Simulation summary

We ran OFR2 on intermetallic ScTi2Ni3 (space group P4/mmm) and found that its D(E) averaged from about 0.4 eV below to about 0.4 eV above E_F is 0.996 states/eV per atom.

When NaZn2AlSeS3 (space group Cm) is calculated with hybrid DFT (HSE06), the mean atomic volume is 22.1 Å³/atom.

When V_La[0] in lanthanum nickel aluminum phosphide La2Ni4AlP3 (space group P-4m2) (30 atoms per supercell, pure elements as reference) is calculated with hybrid DFT (HSE06) (remark: doubtful: it includes the strain energy of another functional's geometry), the energy of formation is 5.00 eV.

When the tantalum iridium ruthenium silicide TaIr2RuSi2 (space group I4mm) is calculated with hybrid DFT (HSE06) (remark: doubtful: the average over energy may be far from the value at the Fermi level itself, and can even change the other way), the D(E) averaged from about 0.4 eV below to about 0.4 eV above E_F is 0.171 states/eV per atom.